vdW-DF-cx run on TiVCl6 [C2/m] (remark: doubtful) finished: calculated largest Eg near the Fermi energy = 0.503 eV